Computed values

## α-cristobalite SiO$_{2}$(101) surface with 4.9 single silanol groups per nm², surface O atom (bonded to H and Si, and to Zr of the adsorbate; 0.1 Å above the adsorbate-free surface's top heavy atom) beside the adsorbed product of the step O-Zr(NMe2)3* + O → O-Zr(NMe2)2(NMeCH2)* + OH (earlier: Zr(NMe2)4 binds at O-H and loses NMe2 as HNMe2), surface coverage 0.61 nm⁻²
r2SCAN ΔSCF on r2SCAN+rVV10 geometries results
remark: its lab check passed, but had no case like this; the product may have lower forms
O 1s core-level binding energy (CLBE, from the surface's pre-adsorption vacuum level, aligned to one measured peak): 538.93 eV
O 1s relative binding energy (substrate line set to zero): 0.96 eV
initial-state component of the O 1s binding energy shift with respect to the substrate line: 0.82 eV
O 1s core-level shift from the substrate line (final-state part only): 0.14 eV